monoclinic HfO2 (P21/c), Lu on Hf's site next to Nb on Hf's site, charge -1, spin 1/2, about C1 symmetry, nucleus: O with 1 Nb at 2.02 Å and 2 Hf at 2.07 to 2.12 Å, 2.02 Å from the atom with the most spin | hybrid DFT (HSE06) (remark: the sign means little, as η is near 1) | eQV_zz/h at the ¹⁷O nucleus -1.55 MHz | η 0.94
monoclinic zirconia (P2_1/c), (Al_Zr–H_i) defect complex, charge +1, spin 1/2, about C1 symmetry, nucleus: O with 1 Al at 1.98 Å and 3 Zr at 2.22 to 2.70 Å, 2.47 Å from the atom with the most spin | PBEsol on HSE06 geometries (remark: a lower, rearranged state exists; the sign means little, as η is near 1) | eQV_zz/h at the ¹⁷O nucleus -2.20 MHz
alpha-alumina (R-3c), (Hf_Al–N_O) defect complex, charge -1, spin 1/2, about C1 symmetry, nucleus: O with 3 Al at 1.79 to 1.99 Å and 1 Hf at 2.08 Å, 2.08 Å from the atom with the most spin | hybrid DFT (HSE06) (remark: the sign means little, as η is near 1) | eQV_zz/h at the ¹⁷O nucleus -2.43 MHz | η 0.90
cubic indium oxide, Ir_In center, charge +2, spin 1, on the In site with 6 O at a mean 2.18 Å, about Ci symmetry, nucleus: O with 4 In at 2.10 to 2.28 Å, 4.01 Å from the atom with the most spin, mean of 2 alike | r2SCAN on HSE06 geometries | eQV_zz/h at the ¹⁷O nucleus -1.46 MHz | ∫(ρ↑ − ρ↓) dV over the atom's Voronoi cell 0.033 electrons
B4 ZnO, Tc on Zn's site, charge +2, spin 1/2, about Cs symmetry, nucleus: O with 3 Zn at 2.02 Å and 1 Tc at 2.09 Å, 2.09 Å from the atom with the most spin | r2SCAN on HSE06 geometries (remark: the ground state is unsure) | eQV_zz/h at the ¹⁷O nucleus -1.88 MHz | ∫(ρ↑ − ρ↓) dV over the atom's Voronoi cell 0.033 electrons
ordered Hf0.5Zr0.5O2 (Pc), W_Hf center, polar orthorhombic phase, Hf and Zr in alternate (001) planes, charge -2, spin 1, about C1 symmetry, nucleus: O with 2 Zr at 2.12 to 2.24 Å, 1 W at 2.18 Å and 1 Hf at 2.24 Å, 2.18 Å from the atom with the most spin | DD-PBE0 on HSE06 geometries (remark: this charge is never the stable one; the sign means little, as η is near 1) | eQV_zz/h at the ¹⁷O nucleus 1.38 MHz
rutile TiO2 (P42/mnm), Ag on Ti's site, charge -2, spin 1/2, about C2h symmetry, nucleus: O with 2 Ti at 1.81 to 1.85 Å and 1 Ag at 2.30 Å, 2.3 Å from the atom with the most spin, mean of 2 alike | hybrid DFT (HSE06) (remark: the sign means little, as η is near 1) | eQV_zz/h at the ¹⁷O nucleus 1.13 MHz | η 0.93
zircon-type ZrSiO4, Y_Zr center, charge 0, spin 1/2, about C1 symmetry, nucleus: O with 1 Si at 1.64 Å and 2 Zr at 2.16 to 2.28 Å, 2.69 Å from the atom with the most spin | r2SCAN on HSE06 geometries (remark: the defect's images may have set the spin's place) | eQV_zz/h at the ¹⁷O nucleus 3.04 MHz | ∫(ρ↑ − ρ↓) dV over the atom's Voronoi cell 0.016 electrons
MgO (magnesium oxide), (Al_Mg–N_O) defect complex, charge +1, spin 1/2, about C2v symmetry, nucleus: O with 1 Al at 1.99 Å and 5 Mg at 2.10 to 2.24 Å, 2.81 Å from the atom with the most spin, mean of 4 alike | r2SCAN on HSE06 geometries | eQV_zz/h at the ¹⁷O nucleus -1.58 MHz | ∫(ρ↑ − ρ↓) dV over the atom's Voronoi cell 0.014 electrons
HfSiO4 (I41/amd), F on O's site next to a vacancy of Hf, charge 0, spin 1/2, about C1 symmetry, nucleus: O with 1 Si at 1.69 Å and 1 Hf at 2.39 Å, with the most spin | r2SCAN on HSE06 geometries (remark: this charge is never the stable one) | eQV_zz/h at the ¹⁷O nucleus -13.5 MHz | ∫(ρ↑ − ρ↓) dV over the atom's Voronoi cell 0.821 electrons
α-quartz silica, (As_Si–S_O) defect complex, charge 0, spin 1/2, about C1 symmetry, nucleus: O with 2 Si at 1.61 Å, 6.27 Å from the atom with the most spin | r2SCAN on HSE06 geometries | eQV_zz/h at the ¹⁷O nucleus -4.89 MHz | ∫(ρ↑ − ρ↓) dV over the atom's Voronoi cell 0.010 electrons
tetragonal strontium titanate (I4/mcm), Co_Ti center, charge +1, spin 1, about C1 symmetry, nucleus: O with 1 Co at 1.76 Å, 1 Ti at 2.25 Å and 4 Sr at 2.68 to 2.81 Å, 1.76 Å from the atom with the most spin | r2SCAN on HSE06 geometries (remark: a lower, rearranged state exists; some of the distortion may be the host's own) | eQV_zz/h at the ¹⁷O nucleus -4.56 MHz | ∫(ρ↑ − ρ↓) dV over the atom's Voronoi cell 0.320 electrons
hexagonal lanthanum oxide, (Al_La–Y_La) defect complex, charge -1, spin 1/2, about Cs symmetry, nucleus: O with 1 Y at 2.20 Å and 3 La at 2.34 to 2.43 Å, 2.2 Å from the atom with the most spin, mean of 2 alike | r2SCAN on HSE06 geometries | eQV_zz/h at the ¹⁷O nucleus 0.72 MHz | ∫(ρ↑ − ρ↓) dV over the atom's Voronoi cell 0.068 electrons
rutile germanium dioxide, germanium-site vanadium, charge 0, spin 1/2, about D2h symmetry, nucleus: O with 2 Ge at 1.88 Å and 1 V at 1.92 Å, 1.92 Å from the atom with the most spin, mean of 2 alike | r2SCAN on HSE06 geometries | eQV_zz/h at the ¹⁷O nucleus 5.90 MHz | ∫(ρ↑ − ρ↓) dV over the atom's Voronoi cell -0.016 electrons
β-gallium oxide (C2/m), Sb_Ga center, charge +1, spin 1/2, on the Ga site with 6 O at a mean 2.00 Å, about Cs symmetry, nucleus: O with 3 Ga at 1.89 to 2.15 Å and 1 Sb at 2.09 Å, 2.09 Å from the atom with the most spin | PBEsol on HSE06 geometries (remark: this charge is never the stable one; the sign means little, as η is near 1) | eQV_zz/h at the ¹⁷O nucleus 2.23 MHz